dehydrated a-SiO2 surface carrying free OH groups (1.4 per nm²) alongside strained, exposed Si atoms, C atom (in C4H10N; bonded to 3 H and C; one of 2 alike) of reacted SiH2(NEt2)2 (split into C4H12NSi (on O) and C4H10N (on Si)), at a coverage of 0.69/nm²; HSE06 ΔSCF on r2SCAN+rVV10 geometries (remark: its lab check passed, but had no case like this; one small patch, and a learned potential made the glass; the surface is metastable, as it has a lower form; other products may be lower); carbon 1s ionisation energy referred to the adsorbate-free surface's vacuum level after calibration against a single measured line: 290.25 eV
gas-phase dissociative electron attachment e⁻ + ZnMe(NHMe) → Zn(NHMe)⁻ + CH3; CCSD(T)//ωB97X-D3(BJ) (remark: not checked against measurements); thermochemical threshold at 0 K: 2.06 eV
tetragonal (P42/nmc) HfO2 with Ge on 25% of the cation sites, stress-free, one quasi-random Hf24Ge8O64 cell; DFT-LDA (remark: not checked against measurements; the tetragonal cell is distorted, and is tetragonal only on average); shortest lattice parameter of the pseudocubic cell: 4.904 angstrom; intermediate pseudocubic lattice constant: 4.960 angstrom; largest pseudocubic lattice parameter: 5.195 angstrom
a free-standing (100) film of 8 cation layers cut from tetragonal (P42/nmc) Hf0.5Zr0.5O2, indexed on a 3.6 × 3.6 × 5.2 Å cell, Hf and Zr in alternate planes, with 1 × (O replaced by NH) on each face per 37 Å² cell; HSE06 on r2SCAN+rVV10 geometries (remark: not checked against measurements; the film left that phase as it relaxed, and what it became depends on the search); slab excess energy over the bulk crystal and isolated NH3 and H2O at 0 K, divided by the combined area of both faces: 1.660 J m-2; total energy referenced to the monoclinic (P21/c) bulk crystal and isolated NH3 and H2O at T = 0 K: 604.8 meV per cation
the reaction SiCl2I* → SiClI* + Cl* on Si-terminated C49-TiSi2(021) (axes a < c < b); harmonic transition-state theory on rev-vdW-DF2 (remark: this method missed its lab check on barriers; the barrier may be far too high, as the path may not begin at the reactant's lowest pose); log10(k_rev/s⁻¹) at 300 °C, per site at unit coverages: 2.7
hydrogen interstitial defect in amorphous In-Ga-Zn oxide of metal composition In:Ga:Zn = 4:2:3; HSE06 (relaxed in HSE06) (remark: a learned potential made the glass; not checked against measurements; some of its traps are shallow in r2SCAN, and may ionise in a larger cell); SD over sites of E(OH beside 2 trapped e⁻) − E(hydride) at q = -1: 0.35 eV
β-Ga2O3, gallium interstitial adjacent to nitrogen substituting for oxygen, charge +2, on the Ga site with 4 O at 1.84 to 1.87 Å and the O site with 3 Ga at 1.84 to 1.94 Å, atom: Ga with 1 N at 1.81 Å, 3 O at 1.85 to 1.90 Å and 1 Ga at 2.53 Å, part of the defect; HSE06 ΔSCF on r2SCAN geometries (remark: such values missed their lab check, which had only other elements); Ga 2p core-level shift with respect to the site-averaged pristine bulk value: 0.93 eV
oxygen interstitial defect in amorphous In-Ga-Zn oxide of metal composition In:Ga:Zn = 2:3:1, at a site where it rests at charge 0 as a peroxide ion, with O bonded to Ga at 1.94 Å, In at 2.25 Å, Ga at 2.29 Å, and O bonded to In at 2.21 Å, In at 2.35 Å; DD-PBE0 (remark: a learned potential made the glass; not checked against measurements, and a related check on crystals missed; a single hole may be bound too weakly; one site in one model; a lower form of another sort isn't counted); (0/-1) thermodynamic transition level below the conduction band edge: 0.90 eV; (-1/-2) thermodynamic transition level below the conduction band edge: 2.05 eV; acceptor ionization energy (0/-1): 2.62 eV; (-1/-2) thermodynamic transition level above the valence band edge: 1.47 eV